[HSE06] tetragonal rutile SnO2, Va_Sn–Sb_Sn complex, charge -2, spin 1/2, about C1 symmetry, nucleus: Sn with 6 O at 1.94 to 2.10 Å, 4.73 Å from the atom with the most spin (remark: not fully relaxed; the isotropic part lacks core polarization): isotropic ¹¹⁹Sn hyperfine coupling constant A_iso = 12.3 MHz, anisotropic ¹¹⁹Sn hyperfine coupling constant b (A∥ = a + 2b) = -1.12 MHz